Computed values

## HfTa3WC5 [I4mm]
DFT-PBEsol results
electronic density of states near the Fermi level (within about 0.2 eV): 0.321 states/eV per atom
G_VRH: 216.2 GPa
VRH Young's modulus: 532.9 GPa
C11: 597.6 GPa
C12: 264.4 GPa
C13: 130.4 GPa

## Sr3PdSn3Bi2 [P-62m], (10-10) surface, 21.2 Å film
WC results
electronic density of states near the Fermi level (within about 0.2 eV): 0.409 states/eV per atom

## MoAs₂ [C2/m]
DFT-PBEsol results
electronic density of states near the Fermi level (within about 0.2 eV): 0.348 states/eV per atom

## RuPdGa₂, thin (110)-oriented layer, ca. 9 Å thick, outermost gallium exchanged for aluminum
DFT-r2SCAN results
electronic density of states near the Fermi level (within about 0.2 eV): 0.407 states/eV per atom